tetragonal Ir2 Mg2 P1 (P4/mbm, #127)
functional: r2SCAN meta-GGA
interband contribution to ε2 at 3 eV: 13
interband contribution to ε2 at 5 eV: 7.3

rhombohedral Ce3 In1 Rb4 S8 (R-3m, #166)
functional: r²SCAN+rVV10
mean atomic volume: 28.5 Å^3/atom

tetragonal ordered CaNi₂Ge₁.₅Si₀.₅ (P-4m2, #115)
functional: r2SCAN meta-GGA
interband contribution to ε2 at 3 eV: 6.8
interband contribution to ε2 at 5 eV: 8.6

cubic Ba2 Ga1 O6 Ru1 (Fm-3m, #225)
functional: HSE06 hybrid DFT
calculated Eg^dir: 2.37 eV

orthorhombic Mn5 Nb6 Ru1 (Immm, #71)
functional: r2SCAN meta-GGA
ωp: 4.70 eV
r.m.s. Fermi speed: 6.03 ×10⁵ m/s
ρ0 × λ: 13.9 ×10⁻¹⁶ Ω m²
lowest Drude plasma frequency: 4.58 eV
maximum Drude plasma frequency: 4.86 eV
resistivity scaling figure of merit ρλ for the best axis: 12.9 ×10⁻¹⁶ Ω m²

orthorhombic Pd3 Pt1 W2 (Pmm2, #25)
functional: r2SCAN meta-GGA
DOS at EF with SOC: 0.53 per eV per atom

SrPt2ZnGa (I-4m2)
functional: r2SCAN meta-GGA
occupation n_5d per Pt atom: 9.2
platinum 5d band centre (filled states only, Fermi level at zero): -3.32 eV
occupation n_3d per Zn atom: 10
zinc 3d band centre (filled states only, Fermi level at zero): -7.36 eV
occupation n_4s per Ga atom: 1.4
gallium 4s band centre (filled states only, Fermi level at zero): -6.63 eV

Zr5Sb (Cmmm)
functional: r2SCAN meta-GGA
DOS at EF with SOC: 1.13 per eV per atom

triclinic Cl8 In1 Sn2 V1 (P-1, #2)
functional: r²SCAN+U+rVV10
modulus of the V atomic spin moment with SO coupling: 1.75 Bohr magnetons
spin contribution to the total magnetic moment with SOC: 2.00 μB per formula unit

monoclinic Ba2 Se4 Si1 (P2₁/c, #14)
functional: HSE06 hybrid DFT
calculated Eg: 3.14 eV

orthorhombic Al1 Cu3 La4 (Pmm2, #25)
functional: r2SCAN meta-GGA
principal EFG component Vzz at the Al site: 2.04 ×10²¹ V/m²
Al-site field-gradient asymmetry parameter: 0.11
magnitude of e²qQ/h at the Al site: 7.22 MHz
maximum aluminum nuclear quadrupole resonance (NQR) frequency: 2.16 MHz

cubic Co4 Hf1 Ni1 (F-43m, #216)
functional: r2SCAN meta-GGA
mean atomic volume: 12.4 Å^3/atom